First-principles data

When 3R-Nb2CS2 is calculated with r2SCAN+rVV10, the average volume of niobium atoms by Bader partitioning is 11.4 Å³, the average volume of carbon atoms by Bader partitioning is 12.0 Å³ and the average volume of sulfur atoms by Bader partitioning is 22.6 Å³.

We ran r2SCAN+U+rVV10 on MgCr2F12 [#2] and found that its average volume of magnesium atoms by Bader partitioning is 4.5 Å³, its average volume of chromium atoms by Bader partitioning is 5.8 Å³ and its average volume of fluorine atoms by Bader partitioning is 13.3 Å³.

When Ce2U3O10 [#2] is calculated with r2SCAN+U, the average volume of cerium atoms by Bader partitioning is 15.7 Å³, the average volume of uranium atoms by Bader partitioning is 15.7 Å³ and the average volume of oxygen atoms by Bader partitioning is 12.6 Å³.

We ran r2SCAN on Ca3MgAl8 [#160] and found that its average volume of calcium atoms by Bader partitioning is 14.3 Å³, its average volume of magnesium atoms by Bader partitioning is 8.1 Å³ and its average volume of aluminum atoms by Bader partitioning is 24.4 Å³.

When Pt3Cu5 [#12] is calculated with r2SCAN, the average volume of platinum atoms by Bader partitioning is 17.1 Å³ and the average volume of copper atoms by Bader partitioning is 10.6 Å³.

We ran r2SCAN on La2Zn5Si3 [#99] and found that its average volume of lanthanum atoms by Bader partitioning is 22.0 Å³, its average volume of zinc atoms by Bader partitioning is 16.0 Å³ and its average volume of silicon atoms by Bader partitioning is 20.7 Å³.

When Y4ZnPTe2 [P2/m] is calculated with r2SCAN+rVV10, the average volume of yttrium atoms by Bader partitioning is 16.8 Å³, the average volume of zinc atoms by Bader partitioning is 32.8 Å³, the average volume of phosphorus atoms by Bader partitioning is 32.1 Å³ and the average volume of tellurium atoms by Bader partitioning is 39.6 Å³.

When MgNiPdZn [#119] is calculated with r2SCAN, the average volume of magnesium atoms by Bader partitioning is 5.1 Å³, the average volume of nickel atoms by Bader partitioning is 15.6 Å³, the average volume of palladium atoms by Bader partitioning is 20.5 Å³ and the average volume of zinc atoms by Bader partitioning is 13.2 Å³.

We ran r2SCAN on Y11Au4In9 [#65] and found that its average volume of yttrium atoms by Bader partitioning is 17.4 Å³, its average volume of gold atoms by Bader partitioning is 29.7 Å³ and its average volume of indium atoms by Bader partitioning is 32.7 Å³.

When Mn2Pd6B [#225] is calculated with r2SCAN, the average volume of manganese atoms by Bader partitioning is 11.7 Å³, the average volume of palladium atoms by Bader partitioning is 16.7 Å³ and the average volume of boron atoms by Bader partitioning is 5.5 Å³.

We ran r2SCAN on MgTa3Ru4 [#47] and found that its average volume of magnesium atoms by Bader partitioning is 5.0 Å³, its average volume of tantalum atoms by Bader partitioning is 13.4 Å³ and its average volume of ruthenium atoms by Bader partitioning is 19.6 Å³.

We ran r2SCAN on Y3Ni2B2N3 [#139] and found that its average volume of yttrium atoms by Bader partitioning is 12.8 Å³, its average volume of nickel atoms by Bader partitioning is 11.9 Å³, its average volume of boron atoms by Bader partitioning is 6.7 Å³ and its average volume of nitrogen atoms by Bader partitioning is 14.8 Å³.

When Cs2Li2GeCl6 [#12] is calculated with r2SCAN+rVV10, the average volume of cesium atoms by Bader partitioning is 38.9 Å³, the average volume of lithium atoms by Bader partitioning is 3.9 Å³, the average volume of germanium atoms by Bader partitioning is 16.2 Å³ and the average volume of chlorine atoms by Bader partitioning is 35.4 Å³.

When Ti2CoAg [#123] is calculated with r2SCAN, the average volume of titanium atoms by Bader partitioning is 11.2 Å³, the average volume of cobalt atoms by Bader partitioning is 17.2 Å³ and the average volume of silver atoms by Bader partitioning is 21.3 Å³.

When Zr2NiAl5 [Pbam] is calculated with r2SCAN, the average volume of zirconium atoms by Bader partitioning is 15.8 Å³, the average volume of nickel atoms by Bader partitioning is 18.3 Å³ and the average volume of aluminum atoms by Bader partitioning is 16.2 Å³.

When CeZnAsO [#129] is calculated with r2SCAN, the average volume of cerium atoms by Bader partitioning is 19.1 Å³, the average volume of zinc atoms by Bader partitioning is 14.1 Å³, the average volume of arsenic atoms by Bader partitioning is 27.9 Å³ and the average volume of oxygen atoms by Bader partitioning is 13.0 Å³.

When Ca2N2Se [#2] is calculated with r2SCAN, the average volume of calcium atoms by Bader partitioning is 13.1 Å³, the average volume of nitrogen atoms by Bader partitioning is 15.1 Å³ and the average volume of selenium atoms by Bader partitioning is 36.4 Å³.

We ran r2SCAN+rVV10 on Te5Br2 [#15] and found that its average volume of tellurium atoms by Bader partitioning is 34.2 Å³ and its average volume of bromine atoms by Bader partitioning is 34.8 Å³.

We ran r2SCAN+rVV10 on BaHgGa2Br8 [#148] and found that its average volume of barium atoms by Bader partitioning is 29.3 Å³, its average volume of mercury atoms by Bader partitioning is 42.1 Å³, its average volume of gallium atoms by Bader partitioning is 12.7 Å³ and its average volume of bromine atoms by Bader partitioning is 39.3 Å³.

We ran r2SCAN+rVV10 on KPbCuCl4 [#11] and found that its average volume of potassium atoms by Bader partitioning is 21.1 Å³, its average volume of lead atoms by Bader partitioning is 23.1 Å³, its average volume of copper atoms by Bader partitioning is 13.3 Å³ and its average volume of chlorine atoms by Bader partitioning is 29.6 Å³.

We ran r2SCAN+U on K2AgPuCl8 [#2] and found that its average volume of potassium atoms by Bader partitioning is 21.8 Å³, its average volume of silver atoms by Bader partitioning is 21.5 Å³, its average volume of plutonium atoms by Bader partitioning is 18.1 Å³ and its average volume of chlorine atoms by Bader partitioning is 34.0 Å³.

When TlFe2AuCl8 [#2] is calculated with r2SCAN+U+rVV10, the average volume of thallium atoms by Bader partitioning is 32.3 Å³, the average volume of iron atoms by Bader partitioning is 11.1 Å³, the average volume of gold atoms by Bader partitioning is 28.4 Å³ and the average volume of chlorine atoms by Bader partitioning is 29.9 Å³.

When Ba2AgCuS2F2 [#115] is calculated with r2SCAN, the average volume of silver atoms by Bader partitioning is 18.3 Å³, the average volume of barium atoms by Bader partitioning is 23.9 Å³, the average volume of copper atoms by Bader partitioning is 14.2 Å³, the average volume of sulfur atoms by Bader partitioning is 25.8 Å³ and the average volume of fluorine atoms by Bader partitioning is 14.6 Å³.

When Ba2TeF2 [I4/mmm] is calculated with r2SCAN+rVV10, the average volume of barium atoms by Bader partitioning is 25.6 Å³, the average volume of tellurium atoms by Bader partitioning is 50.0 Å³ and the average volume of fluorine atoms by Bader partitioning is 15.3 Å³.

When Sr7Os4O19 [#12] is calculated with r2SCAN, the average volume of strontium atoms by Bader partitioning is 15.8 Å³, the average volume of osmium atoms by Bader partitioning is 9.9 Å³ and the average volume of oxygen atoms by Bader partitioning is 12.6 Å³.

We ran r2SCAN on La6Sn3O2 [#139] and found that its average volume of lanthanum atoms by Bader partitioning is 24.9 Å³, its average volume of tin atoms by Bader partitioning is 47.9 Å³ and its average volume of oxygen atoms by Bader partitioning is 14.5 Å³.

We ran r2SCAN+rVV10 on ordered Ba0.5Ca1.5Ni [#12] and found that its average volume of barium atoms by Bader partitioning is 36.3 Å³, its average volume of calcium atoms by Bader partitioning is 28.1 Å³ and its average volume of nickel atoms by Bader partitioning is 34.4 Å³.

When LaCo5Zn7 [Imm2] is calculated with r2SCAN, the average volume of lanthanum atoms by Bader partitioning is 20.0 Å³, the average volume of cobalt atoms by Bader partitioning is 13.4 Å³ and the average volume of zinc atoms by Bader partitioning is 14.1 Å³.

We ran r2SCAN+U+rVV10 on Mn(NH3)2Cl2 [#12] and found that its average volume of manganese atoms by Bader partitioning is 11.2 Å³, its average volume of nitrogen atoms by Bader partitioning is 15.6 Å³, its average volume of hydrogen atoms by Bader partitioning is 3.6 Å³ and its average volume of chlorine atoms by Bader partitioning is 30.0 Å³.

We ran r2SCAN on Ta10Ga6B [#162] and found that its average volume of tantalum atoms by Bader partitioning is 15.8 Å³, its average volume of gallium atoms by Bader partitioning is 16.8 Å³ and its average volume of boron atoms by Bader partitioning is 12.7 Å³.

When Mg8In3 [#2] is calculated with r2SCAN, the average volume of magnesium atoms by Bader partitioning is 9.7 Å³ and the average volume of indium atoms by Bader partitioning is 57.4 Å³.

We ran r2SCAN+rVV10 on KMn2Cr3Te8 [#12] and found that its average volume of potassium atoms by Bader partitioning is 24.0 Å³, its average volume of manganese atoms by Bader partitioning is 13.0 Å³, its average volume of chromium atoms by Bader partitioning is 12.3 Å³ and its average volume of tellurium atoms by Bader partitioning is 36.5 Å³.